First-principles data

- the gas-phase dissociative ionization e⁻ + WOCl4(py) → WOCl4⁺ + pyridine + 2 e⁻, py: pyridine: PBE0-D3(BJ)//ωB97X-D3(BJ) (remark: not checked against measurements) thermodynamic threshold energy at 0 K 11.25 eV
- gas-phase ion-pair formation e⁻ + TiCl2(NMe2)2 → TiCl2(NMe2)⁻ + NMe2⁺ (rearranged) + e⁻: PBE0-D3(BJ)//ωB97X-D3(BJ) (remark: not checked against measurements) thermodynamic threshold energy at 0 K 7.77 eV
- gas-phase dissociative electron attachment e⁻ + Nb(SiMe3)Cl4 → NbCl4 + SiMe3⁻: r2SCAN-D4//ωB97X-D3(BJ) (remark: not checked against measurements) thermodynamic threshold energy at 0 K 0.86 eV
- gas-phase dissociative electron attachment e⁻ + BMe2(CH2tBu) → BMe2 + CH2tBu⁻: CCSD(T)//ωB97X-D3(BJ) (remark: not checked against measurements) thermodynamic threshold energy at 0 K 4.10 eV
- gas-phase dissociative ionization e⁻ + MnCp(C2Me2)(CO) → MnCp(CO) + MeC≡CMe⁺ + 2 e⁻, C2Me2: 2-butyne: PBE0-D3(BJ)//ωB97X-D3(BJ) (remark: not checked against measurements; a ground state's spin is unsure) thermodynamic threshold energy at 0 K 10.14 eV
- gas-phase dissociative electron attachment e⁻ + S(OiPr)2 → S(OiPr) + OiPr⁻: CCSD(T)//ωB97X-D3(BJ) (remark: not checked against measurements) thermodynamic threshold energy at 0 K 1.01 eV
- gas-phase dissociative electron attachment e⁻ + SbMe2(tBu) → SbMe2⁻ + tBu: B2GP-PLYP-D3(BJ)//ωB97X-D3(BJ) (remark: not checked against measurements) thermodynamic threshold energy at 0 K 1.36 eV
- gas-phase dissociative electron attachment e⁻ + PMe2(SiMe3) → PMe2⁻ + SiMe3: ωB97M-V//ωB97X-D3(BJ) (remark: not checked against measurements) thermodynamic threshold energy at 0 K 2.53 eV
- gas-phase dissociative electron attachment e⁻ + GaCl2(hmds) → GaCl(hmds)⁻ + Cl, hmds: bis(trimethylsilyl)amido: B2GP-PLYP-D3(BJ)//ωB97X-D3(BJ) (remark: not checked against measurements) thermodynamic threshold energy at 0 K 1.73 eV
- gas-phase dissociative ionization e⁻ + 4-MeOC6H4NH2 → C7H8NO (SMILES COc1ccc([NH])cc1) + H⁺ + 2 e⁻, parent molecule: 4-methoxyaniline: CCSD(T)//ωB97X-D3(BJ) thermodynamic threshold energy at 0 K 17.34 eV
- gas-phase dipolar dissociation e⁻ + Ni(CO)₂(N₂) → Ni(CO)(N₂)⁻ + CO⁺ + e⁻: CCSD(T)//ωB97X-D3(BJ) (remark: not checked against measurements; some of this molecule's thresholds have a large triples correction; spin-contaminated) thermodynamic threshold energy at 0 K 15.22 eV
- gas-phase dissociative electron attachment e⁻ + MnCp(CO)(NCMe) → MnCp(NCMe)⁻ + CO, NCMe: acetonitrile: r2SCAN-D4//ωB97X-D3(BJ) (remark: not checked against measurements; a ground state's spin is unsure) thermodynamic threshold energy at 0 K 0.73 eV
- the gas-phase dissociative ionization e⁻ + Hf(NMe2)3(OEt) → Hf(NMe2)2(OEt) + NMe2⁺ (rearranged) + 2 e⁻: PBE0-D3(BJ)//ωB97X-D3(BJ) (remark: not checked against measurements) thermodynamic threshold energy at 0 K 9.79 eV
- gas-phase dissociative electron attachment e⁻ + Sc(NH2)(OEt)2 → Sc(NH2)(OEt) + OEt⁻: PBE0-D3(BJ)//ωB97X-D3(BJ) (remark: not checked against measurements) thermodynamic threshold energy at 0 K 3.32 eV
- dissociative (e,2e) reaction of gas-phase LaCl₂(NiPr₂) leading to neutral LaCl₂ and structurally rearranged NiPr₂⁺: r2SCAN-D4//ωB97X-D3(BJ) (remark: not checked against measurements) thermodynamic threshold energy at 0 K 8.27 eV
- the gas-phase dissociative ionization e⁻ + La(OH)(OEt)2 → La(OEt)2⁺ + OH + 2 e⁻: B2GP-PLYP-D3(BJ)//ωB97X-D3(BJ) (remark: not checked against measurements) thermodynamic threshold energy at 0 K 9.84 eV
- the gas-phase dissociative ionization e⁻ + Mo(NMe2)3 → Mo(NMe2)2 + NMe2⁺ (rearranged) + 2 e⁻: r2SCAN-D4//ωB97X-D3(BJ) (remark: not checked against measurements) thermodynamic threshold energy at 0 K 8.95 eV
- the gas-phase dissociative electron attachment e⁻ + NbCl5(C2H4) → NbCl5⁻ + C2H4: r2SCAN-D4//ωB97X-D3(BJ) (remark: not checked against measurements) thermodynamic threshold energy at 0 K -2.73 eV
- gas-phase dissociative ionization e⁻ + Hf(iPr)(NMe2)3 → Hf(NMe2)3⁺ + iPr + 2 e⁻: B2GP-PLYP-D3(BJ)//ωB97X-D3(BJ) (remark: not checked against measurements) thermodynamic threshold energy at 0 K 8.25 eV
- gas-phase EI dissociative ionization Ge(CHMe2)Cl₃ + e⁻ → GeCl₃ + Me2CH⁺ + 2 e⁻: CCSD(T)//ωB97X-D3(BJ) (remark: not checked against measurements) thermodynamic threshold energy at 0 K 10.71 eV
- the gas-phase dissociative electron attachment e⁻ + PdCpH → PdCp + H⁻: PBE0-D3(BJ)//ωB97X-D3(BJ) (remark: not checked against measurements; a structure keeps a stray imaginary mode) thermodynamic threshold energy at 0 K 1.80 eV
- the gas-phase ion-pair formation e⁻ + Cu(OtBu) → Cu⁻ + OtBu⁺ (rearranged) + e⁻: CCSD(T)//ωB97X-D3(BJ) (remark: not checked against measurements) thermodynamic threshold energy at 0 K 7.63 eV
- the gas-phase dissociative ionization e⁻ + IrCp(NCMe) → Ir(NCMe)⁺ + Cp + 2 e⁻, NCMe: acetonitrile: PBE0-D3(BJ)//ωB97X-D3(BJ) (remark: not checked against measurements) thermodynamic threshold energy at 0 K 11.63 eV
- the gas-phase dissociative electron attachment e⁻ + AlCl2(iPr-amd) → AlCl2 + iPr-amd⁻, iPr-amd: N,N'-diisopropylacetamidinato: PBE0-D3(BJ)//ωB97X-D3(BJ) (remark: not checked against measurements) thermodynamic threshold energy at 0 K 3.52 eV
- gas-phase dissociative ionization e⁻ + SiF(NMe2)3 → SiF(NMe2)2 + NMe2⁺ (rearranged) + 2 e⁻: r2SCAN-D4//ωB97X-D3(BJ) (remark: not checked against measurements) thermodynamic threshold energy at 0 K 9.95 eV
- the gas-phase dissociative ionization e⁻ + HfI(NMe2)2 → HfI(NMe2) + NMe2⁺ (rearranged) + 2 e⁻: ωB97M-V//ωB97X-D3(BJ) (remark: not checked against measurements) thermodynamic threshold energy at 0 K 9.65 eV
- the gas-phase dissociative ionization e⁻ + Ti(NCO)(NMe2)3 → Ti(NMe2)3⁺ + NCO + 2 e⁻: B2GP-PLYP-D3(BJ)//ωB97X-D3(BJ) (remark: not checked against measurements) thermodynamic threshold energy at 0 K 10.63 eV
- gas-phase dissociative ionization e⁻ + RhCp(CO)(thf) → RhCp(thf)⁺ + CO + 2 e⁻, thf: tetrahydrofuran: r2SCAN-D4//ωB97X-D3(BJ) (remark: not checked against measurements) thermodynamic threshold energy at 0 K 7.99 eV
- gas-phase dissociative electron attachment e⁻ + CoEt(CO)4 → CoEt(CO)3⁻ (rearranged) + CO: PBE0-D3(BJ)//ωB97X-D3(BJ) (remark: not checked against measurements; the double hybrid and the other functionals disagree) thermodynamic threshold energy at 0 K -0.35 eV
- gas-phase ion-pair formation e⁻ + InMe(NMe2) → InMe⁻ + NMe2⁺ (rearranged) + e⁻: r2SCAN-D4//ωB97X-D3(BJ) (remark: not checked against measurements) thermodynamic threshold energy at 0 K 6.75 eV
- gas-phase ion-pair formation e⁻ + PdCl2(cod) → PdCl2⁻ + cod⁺ + e⁻, cod: 1,5-cyclooctadiene: ωB97M-V//ωB97X-D3(BJ) (remark: not checked against measurements) thermodynamic threshold energy at 0 K 6.96 eV
- gas-phase ion-pair formation e⁻ + CoCp(CO)(NMe3) → Co(CO)(NMe3)⁺ + Cp⁻ + e⁻: PBE0-D3(BJ)//ωB97X-D3(BJ) (remark: not checked against measurements; the double hybrid and the other functionals disagree; a ground state's spin is unsure) thermodynamic threshold energy at 0 K 6.71 eV